DFT results

- ordered W0.5Mo0.5S1.5Se0.5 in Cm, 2D slab, 2L: PBE+D3(BJ) ⟨dNN⟩ 2.422 Å, distance between the outermost atomic planes 9.460 Å, average spacing between neighboring layers 6.164 Å
- Si4O7N in P1, middle one of the dopant pairs: DFT (PBE) calculated largest eigenvalue gap in the neighborhood of the Fermi level 3.889 eV, calculated ε(lowest unoccupied) − ε(highest occupied) 0.708 eV
- cubic potassium hexachlorostannate: DFT (PBEsol) total (electronic + ionic) dielectric constant 14
- TiWO5(100) surface in Pmn2_1, 9.5 Å thick film: revPBE (remark: doubtful: it includes the strain energy of another functional's geometry) γ_surf 0.6 J m⁻²
- Pt2Ni3, (100) film, about 8 Å thick ({211} on the underlying cubic axes), with Mn for the outermost Pt: DFT (PBE) density of states N(E) averaged over approximately EF ± 0.2 eV 1.175 states/eV per atom, spin polarization ratio near the Fermi energy -64.70 %, highest spin magnetic moment among all atomic sites 3.727 Bohr magnetons
- ordered GaP0.25As0.25Sb0.5(010) surface in Cm, 6.2 Å thick film: DFT (PBEsol) (remark: doubtful: the gap is so narrow that the bands may be crossed or inverted) calculated band gap 0.1 eV
- HfSnS2Se2, Cl on the S site (ClS) in a sheet, Cl doping level: 8.33%: DFT (PBEsol) density of states N(E) averaged over approximately EF ± 0.4 eV 0.098 states/eV per atom
- In5GaSe6 in Cm, 2D slab, 2L: PBE+D3(BJ) (remark: doubtful) EA 4.6 eV
- TaMoSe4, 2D slab: PET-OMAD-S (machine-learned potential) formation energy from the elements -0.8 eV atom⁻¹
- Si4Ge3C in P-43m, neutral vacant Ge site (VGe), pure-element reservoirs, 32-atom supercell: DFT (LDA) (remark: doubtful: it includes the strain energy of another functional's geometry) formation energy E_f 2.3 eV
- NbMoO4 in P1: PBE+D3(BJ) (remark: doubtful) density of states N(E) averaged over approximately EF ± 0.4 eV 0.318 states/eV per atom
- Li2ZnSi3 in Cm, neutral Li-on-Si antisite (next to 3 Li and 4 Si), 24-atom cell: PBE+D3 density of states N(E) averaged over approximately EF ± 0.4 eV 0.225 states/eV per atom
- ordered InP0.5As0.5(11-20) surface in P3m1, 6.3 Å thick film: DFT (PBEsol) valence band maximum below the vacuum level 5.4 eV
- TiSnS4 in P-3m1, neutral Sn vacancy, 24-atom cell, from the pure elements: PBE+D3(BJ) formation energy E_f 3.5 eV
- ordered In0.5Ga0.5Sb in P3m1, Se on the Sb site (SeSb) (next to 3 Ga and 1 In), Se doping level: 25%: WC calculated ε(lowest unoccupied) − ε(highest occupied) 0.000 eV
- D03 Cu3Al: DFT (PBE) volume 13 Å^3/atom